DFT results

## amorphous Al$_2$O$_3$ on the (001) surface of bixbyite In$_2$O$_3$, In atom (bonded to 5 O at 2.08 to 2.25 Å; 2.5 Å from the defect's centre; 0.7 Å into the bixbyite In2O3 from the interface) at an O vacancy with added 2 F (charge 0; 0.8 Å into the amorphous Al2O3 from the interface) in a stack
r2SCAN ΔSCF on HSE06 geometries results
remark: atoms' shifts narrowly missed their lab check; one small model of the interface; includes a wider rearrangement of the stack
core-level In 3d binding-energy shift (relative to the mean line inside the bixbyite In2O3 without the defect): 0.49 eV

## Ru(EtCp)2 adsorbed on Ru(10-15)
rev-vdW-DF2 results
largest C-H bond length inside the adsorbate: 1.17 Å

## otherwise uncovered silicon (001) surface with 2×1 periodicity, reaction GeH3* → GeH2* + H* (decomposition of an adsorbed fragment; the group's H moves to a surface Si atom that is bonded to its site, and its Ge atom bonds to a surface Si atom that is bonded to its site) at neighbouring atoms of two dimers in one row (Si-GeH3 and Si-H), 2.36 nm² simulation cell
rev-vdW-DF2//r2SCAN+rVV10 results
remark: not checked against measurements; a state with two lone dangling bonds may have a lower, spin-polarized form; the path was followed in a higher electronic state
energy change of the reaction: -0.24 eV

## gas-phase dissociative ionization e⁻ + TaCl2(OEt) → TaCl2⁺ + OEt + 2 e⁻
r2SCAN-D4//ωB97X-D3(BJ) results
remark: not checked against measurements; a structure keeps a stray imaginary mode
thermodynamic energy threshold E$_{thr}$ at 0 K: 12.62 eV

## hafnium zirconium oxide (HfZrO$_4$) (Pc), vacant Hf site, polar orthorhombic phase, Hf and Zr in alternate (001) planes, charge -3, spin 1/2, about C1 symmetry, nucleus: Hf with 7 O at 2.02 to 2.24 Å, 2.11 Å from the atom with the most spin
HSE06 hybrid DFT results
remark: this charge is never the stable one
spin-up minus spin-down electron count in the atom's Voronoi cell: -0.012 electrons
s-orbital spin population in the atom's PAW sphere: -0.001 electrons
d-projected spin magnetization within the atom's PAW sphere: -0.012 electrons

## CCCH$_2$CHCHCHCHCH$_2$ ring adsorbed on Al/Ir-terminated IrAl(110)
rev-vdW-DF2 results
shortest C–Ir bond length between adsorbate and surface: 2.12 Å
shortest C–Al bond length between adsorbate and surface: 2.16 Å
maximum C-C bond length within the adsorbate: 1.54 Å

## the gas-phase dissociative electron attachment e⁻ + MnBr(CO) → Mn(CO)⁻ + Br
PBE0-D3(BJ)//ωB97X-D3(BJ) results
remark: not checked against measurements
thermodynamic energy threshold E$_{thr}$ at 0 K: 3.35 eV

## EtOH adsorbed on TiN(111), with a full layer of O in the places of the next N, intact molecule, surface coverage 1.08 nm^-2
r2SCAN+rVV10 results
remark: not checked against measurements; an idealized termination
adsorption energy E$_{ads}$ (negative = exothermic): -0.54 eV

## zinc selenide (ZnSe) (F$\bar{4}$3m), 1/2[1$\bar{1}$0](111) slip, shuffle plane, p-type with a carrier density of 10×10²⁰ cm⁻³
HSE06 on r2SCAN geometries results
remark: not checked against measurements
γ$_{us}$ (normal and lateral relaxation): 716 mJ/m²

## CH2NH adsorbed on Si-terminated TaSi2(10-12)
r2SCAN+rVV10//rev-vdW-DF2 results
remark: the same calculation in rev-vdW-DF2 missed its lab check; the surface itself rearranges
E$_{ads}$ (negative if bound): -2.23 eV
E$_f$ [CH$_4$(g)/NH$_3$(g)/H$_2$(g) reference]: 0.45 eV

## amorphous In-Ga-Zn oxide (In:Ga:Zn = 1:3:2), O atom (bonded to 3 Ga and 1 Zn; 3.32 Å from the defect) at an O vacancy (charge 0; the missing O was bonded to 3 Ga; nearest metals Ga at 1.4 Å, Ga at 1.6 Å, Ga at 3.3 Å, Zn at 3.3 Å and Zn at 3.3 Å)
LAK on r2SCAN geometries results
remark: such values missed their lab check; a learned potential made the glass
¹⁷O NMR quadrupolar coupling parameter C_Q: -3.12 MHz

## hydroxyl-covered monoclinic ZrO$_2$($\bar{1}$11) with a bridging OH density of 4.5 × 10¹⁴ cm⁻², C atom (in C2H5S; bonded to 3 H and C) of reacted EtSH (split into C2H5S (on Zr) and H (on O)), adsorbed at a surface density of 0.75 × 10¹⁴ per cm²
r2SCAN ΔSCF on r2SCAN+rVV10 geometries results
remark: its lab check passed, but had no case like this; other products may be lower
carbon 1s ionisation energy referred to the adsorbate-free surface's vacuum level after calibration against a single measured line: 289.30 eV

## symmetric [1$\bar{1}$0] tilt grain boundary on the (112) plane of C11b MoSi$_2$ containing Mn in place of Si, 1.22 solute atoms/nm²
r2SCAN meta-GGA results
remark: not checked against measurements
E$_{seg}$ (best site, relative to the matching site in bulk MoSi$_2$, negative if bound): -0.67 eV

## one Ni atom on a free-standing octahedral (1T) PtS$_2$ monolayer missing one S atom from its upper face
RPBE on r2SCAN+rVV10 geometries results
remark: the same calculation in r2SCAN+rVV10 missed its lab check
E$_{ads}$ at the most favorable site, referenced to the isolated atom, positive for binding: 3.69 eV
transition-state energy for penetration relative to the free atom: -1.31 eV
energy of the most strongly bound site measured from the adatom state on the pristine sheet: -1.24 eV
relative energy of the pass-through transition state (zero: adatom on pristine sheet): 1.14 eV

## Si substituting for Ni at the coincidence interface of NiAl(110) with bcc Ta(110), one solute atom per 0.70 nm², matched at 2:3 surface cells, rotated by 0°, Ta strained by 0.1% and 0.1%
r2SCAN meta-GGA results
remark: this method missed its lab check; an idealized interface, with no sites tried inside the Ta; a lower, rearranged form isn't counted; the conductor would break within itself first
Rice-Wang ΔW$_{sep}$ per solute, solute retained on the cleaved Ta surface (< 0 embrittling): -0.55 eV
ΔW$_{sep}$ per unit area, solute staying with the Ta slab on separation: -0.13 J/m²

## NH adlayer/TiSi(210) (Si-terminated, b < c < a), periodic surface cell of 0.97 square nanometres
optB88-vdW//rev-vdW-DF2 results
remark: not checked against measurements
average formation energy per adsorbed species at 12.3 per square nanometre, relative to NH$_3$ and H$_2$ in the gas phase: -0.49 eV